Compound	Space group	System	Functional	Remark	Result
a Ga vacancy near the interface of pseudomorphic Al0.25Ga0.75N on GaN(0001)	-	1.6 Å into the GaN from interface 2, the N face, (000-1), of GaN against Al0.25Ga0.75N, at a site bonded to 4 N	hybrid DFT (HSE06)	one site in one model; this method missed its lab check	transition level above valence band of Al0.25Ga0.75N (-1/-2) 2.01 eV; transition level below conduction band of Al0.25Ga0.75N (-1/-2) 1.71 eV; transition level above valence band of GaN (-2/-3) 2.23 eV; transition level below conduction band of GaN (-2/-3) 0.99 eV; transition level above valence band of Al0.25Ga0.75N (-2/-3) 2.42 eV; transition level below conduction band of Al0.25Ga0.75N (-2/-3) 1.29 eV
zinc-blende InP	F-43m	Ga on P's site, charge +3, spin 1/2, about Cs symmetry, nucleus: Ga with 1 P at 2.67 Å and 3 In at 2.78 to 3.02 Å, part of the defect and with the most spin	DD-PBE0 on HSE06 geometries	this charge is never the stable one; the isotropic part lacks core polarization	isotropic ⁶⁹Ga hyperfine coupling a -211 MHz; axial ⁶⁹Ga hyperfine coupling b (A∥ = a + 2b) 79.3 MHz
α-Al$_2$O$_3$	-	Cl substitutional on O next to a C substitutional on Al (Cl$_\text{O}$–C$_\text{Al}$), charge-state-specific ground-state geometry	DD-r²SCAN	the supercell may bias an open shell's anisotropy; not checked against measurements	lowest principal value of the elastic dipole (positive if it expands the crystal) (charge +1, Fermi level at the valence band top) 8.5 eV; middle principal value of the elastic dipole (positive if it expands the crystal) (charge +1, Fermi level at the valence band top) 21.4 eV; highest principal value of the elastic dipole (positive if it expands the crystal) (charge +1, Fermi level at the valence band top) 23.4 eV
third transition state in the aqueous cleavage of the Ge-Ge bond of GeH2(OH)-GeH3 (a cluster model of germanium) by NH2O⁻	-	3 further explicit waters, etchant at 1 mol/L, associative path; at this point: H transfer	B3LYP-D4/C-PCM	-	Ge-Ge distance (bond to the leaving group) 4.181 Å; magnitude of the imaginary frequency 1349 cm-1
pristine W(110) surface	-	reaction Cu(acac)2 → Cu(acac)* + acac* (dissociative adsorption), lateral cell area of 1.13 nm²	RPBE//r²SCAN+rVV10	not checked against measurements; other bonds change too	reaction energy (from the separated reactants to the product) -2.66 eV
single C atom with free-standing graphene containing one Stone-Wales defect	-	-	rev-vdW-DF2 on r²SCAN+rVV10 geometries	r2SCAN+rVV10 missed the one such barrier measured; bonds of the sheet break open; changing places with one of the sheet's atoms may be far easier; partly strain, at r2SCAN+rVV10's lattice constant	energy relative to the free atom (at the transition state for passing through) -3.36 eV; energy relative to an adatom on the pristine sheet (at the transition state for passing through) -2.02 eV
cubic NaCl	Fm$\bar{3}$m	under (111)[11$\bar{2}$] shear, all other stress components relaxed	DFT (r2SCAN)	-	volume change (at 1.4% shear strain) 0.0 %; volume change (at 3.5% shear strain) 0.2 %; volume change (at 7% shear strain) 0.5 %; volume change (at 10.5% shear strain) 1.0 %; volume change (at 14% shear strain) 1.7 %; volume change (at 17.5% shear strain) 2.7 %
(001)-oriented polar orthorhombic Hf$_{0.5}$Zr$_{0.5}$O$_2$ (space group Pca2_1) between short-circuited titanium-terminated TiN(111) electrodes	-	8 cation planes thick, ordered alloy, rock-salt TiN strained to fit the film, abrupt single-domain model, polarization counted from cubic fluorite, with Nb in place of all the outermost cations and 1/2 O added for each outermost cation at its top interface, polarized away from the top interface, planes counted from the interface that the polarization points away from	r²SCAN+rVV10	not checked against measurements; the film became distorted at an interface	out-of-plane polar cation-anion offset in cation plane 7 0.15 Å
third transition state in the aqueous cleavage of the Si-Ge bond of SiH$_2$(GeH$_3$)-GeH$_3$ (a cluster model of SiGe) by water	-	6 further explicit waters, in pure water, associative path; at this point: 2 H transfers	ωB97M-V/SMD//B3LYP-D4	-	intrinsic atomic orbital charge on the central Si 0.87 e; intrinsic atomic orbital charge on the leaving Ge -0.15 e
added oxygen atom in amorphous Ti$_{38}$B$_{25}$N$_{37}$	-	single cell, highest saddle point on the lowest-barrier percolation path, Ti neighbors at 1.82, 1.85 and 1.91 Å, no ZPE correction	DFT (r2SCAN)	not checked against measurements; for H in metallic glasses such barriers are mostly above the measured ones; a learned potential made the glass	activation energy of permeation (per atom, from triplet O2 gas) -1.12 eV
bare C54-TiSi2(001)	-	F atom (bonded to C, and to Ti of the surface) of intact adsorbed octafluorocyclobutane, coverage 0.64 per nm²	r²SCAN on r²SCAN+rVV10 geometries	the thin slab distorts; the surface is metastable, as it has a lower form; at best metastable, as a reacted form is lower	Bader charge of F (ground state) -0.69 e; Bader charge of F (with the core hole, counting its charge) -0.03 e; adsorbate's gain of Bader electrons with the core hole (which overstates the charge transfer) 0.68
HfO$_2$($\bar{1}$11) (monoclinic, clean surface)	-	surface O atom (bonded to 2 Hf, and to Zr of the adsorbate; 0.1 Å above the adsorbate-free surface's top heavy atom) beside intact adsorbed Zr(NMe2)4, coverage = 0.76/nm2	PBEsol ΔSCF on r²SCAN+rVV10 geometries	its lab check passed, but had no case like this	core-level O 1s binding energy (from the vacuum level of the adsorbate-free surface, calibrated to one measured line) 534.96 eV; core-level O 1s binding-energy shift (relative to the substrate's own line) -0.70 eV
Ru	P6$_3$/mmc	ordered substitutional alloy with Al occupying 1/16 of the Ru sites, neutral Ru$_{15}$Al supercell, space group P$\bar{6}$m2, uniaxial tension along [0001], all other stress components relaxed	DFT (r2SCAN)	run without spin, though a magnetic state lies lower at the highest stress	transverse strain (along [2-1-10], at 15% tensile strain) -2.9 %; transverse strain (along [2-1-10], at 17.5% tensile strain) -3.3 %
hexagonal NbSi$_2$	P6$_2$22	Ni diffusion by exchange with a vacancy, Nb-site species + V_Nb pair, chemical-potential range cut off by elemental precipitation or spontaneous vacancies, stability against other compounds not imposed	optB86b-vdW on r²SCAN geometries	the same calculation in r2SCAN missed its lab check; an upper bound; diffusion in real samples may be far faster	activation energy of diffusion with equilibrium vacancies (Nb-rich) 7.88 eV; activation energy of diffusion with equilibrium vacancies (Si-rich) 6.29 eV
transition state of the gas-phase abstraction reaction between PtCl2(CO)2 and GeH3 to give PtCl(CO)2 and GeH3Cl	-	doublet path	ωB97X-D3(BJ)	-	magnitude of the imaginary frequency 108 cm-1; Pt-Ge distance (additional bond between the two reactants) 2.62 Å; Pt-Ge Mayer bond order (additional bond between the two reactants) 0.43; Cl-Ge distance (additional bond between the two reactants) 3.17 Å; Cl-Ge Mayer bond order (additional bond between the two reactants) 0.12; total Hirshfeld charge on the first reactant's atoms -0.08 e
hexagonal ZnO	P6$_3$mc	wurtzite, uniaxial strain perpendicular to the (10$\bar{1}$0) plane, in-plane lattice parameters fixed	DFT (r2SCAN)	-	in-plane normal stress (along [-12-10], at the highest stress, positive in tension) 10.5 GPa; in-plane normal stress (perpendicular to [-12-10] in the plane, at the highest stress, positive in tension) 10.8 GPa; shortest Zn-O distance (among the unstrained crystal's neighbours, at the highest stress) 2.02 Å; longest Zn-O distance (among the unstrained crystal's neighbours, at the highest stress) 2.22 Å
amorphous In-Zn oxide (In:Zn = 2:1)	-	Zn atom (bonded to 4 O at 1.94 to 2.14 Å), defect-free, quenched sample 5	DFT (r2SCAN)	such values missed their lab check; a learned potential made the glass	quadrupole coupling C_Q of ⁶⁷Zn 31.9 MHz; field-gradient asymmetry η 0.69
pristine Cu(100) surface	-	reaction N2H4 → NHNH2* + H* (dissociative adsorption), lateral cell area of 1.01 nm²	transition-state theory on rev-vdW-DF2//r²SCAN+rVV10	r2SCAN+rVV10 missed its lab check on barriers	log10 of the rate of crossing the barrier in s⁻¹ (from the gas at 1 Torr, per free site, 200 °C) 1.7; log10 of the rate of crossing the barrier in s⁻¹ (from the gas at 1 Torr, per free site, 300 °C) 1.6; log10 of the rate of crossing the barrier in s⁻¹ (from the gas at 1 Torr, per free site, 400 °C) 1.6; log10 of the rate constant of crossing the barrier in s⁻¹ (from the adsorbed state, 100 °C) 1.2; log10 of the rate constant of crossing the barrier in s⁻¹ (from the adsorbed state, 200 °C) 3.7; log10 of the rate constant of crossing the barrier in s⁻¹ (from the adsorbed state, 300 °C) 5.3
4H-SiC	-	Si on the C site next to a Mg substitutional on Si (Si$_\text{C}$–Mg$_\text{Si}$), 4H polytype, charge -1, spin 1/2, on the quasi-cubic site of C and the quasi-cubic site of Si, about C3v symmetry, nucleus: C with 4 Si at 1.88 to 1.89 Å, 4.26 Å from the atom with the most spin, mean of 3 alike	hybrid DFT (HSE06)	-	isotropic ¹³C hyperfine coupling a 3.32 MHz; axial ¹³C hyperfine coupling b (A∥ = a + 2b) -0.15 MHz; net spin on the atom (in its Voronoi cell) 0.001 electrons
a-InGaZnO (In:Ga:Zn = 1:4:1)	-	Ga atom (bonded to 4 O; 3.16 Å from the defect) at interstitial H (charge -1; as H on metal; nearest metals Ga at 1.7 Å, Zn at 1.9 Å, Ga at 2.5 Å, Ga at 2.6 Å and Ga at 3.2 Å)	LAK on r²SCAN geometries	such values missed their lab check; a learned potential made the glass; usually not the lowest form at this charge	quadrupole coupling C_Q of ⁷¹Ga -14.6 MHz
a single Al adatom at a B step (with a triangular microfacet) of Rh(111)	-	-	transition-state theory on r²SCAN+rVV10 with PBEsol's prefactor	this method missed its lab check on barriers; the slab's magnetism may be an artefact	rate per path of hopping along the step's foot (25 °C) 4.1e+07 s⁻¹; rate per path of hopping along the step's foot (100 °C) 3.9e+08 s⁻¹; rate per path of hopping along the step's foot (250 °C) 5.1e+09 s⁻¹; rate per path of hopping along the step's foot (400 °C) 2.1e+10 s⁻¹
anatase TiO2	I41/amd	Gd on Ti's site	DFT (r2SCAN)	-	distance from the Gd atom to its nearest neighbour, O (charge +2) 2.11 Å; displacement of the Gd atom from the lattice site (charge +2) 0.18 Å; distance from the Gd atom to its nearest neighbour, O (charge +1) 2.15 Å; displacement of the Gd atom from the lattice site (charge +1) 0.13 Å
hexagonal La$_2$O$_3$	P$\bar{3}$m1	Pt substitutional on La (Pt$_\text{La}$)	r²SCAN with HSE06 band edges	spin-orbit coupling matters here, and is left out; less sure for a partly filled d or f shell; r2SCAN misplaces the host's 4f levels; the host's gap may be too narrow	transition level above valence band (-1/-3) 3.33 eV; transition level below conduction band (-1/-3) 1.95 eV
α-GaN	-	Ir substitutional on Ga (Ir$_\text{Ga}$), charge -1, spin 3/2, about C3v symmetry, nucleus: N with 3 Ga at 1.90 Å and 1 Ir at 2.11 Å, 2.11 Å from the atom with the most spin	r²SCAN on HSE06 geometries	in a test radical the isotropic part was over 25% off the all-electron value	isotropic ¹⁴N hyperfine coupling a 6.65 MHz; axial ¹⁴N hyperfine coupling b (A∥ = a + 2b) 1.17 MHz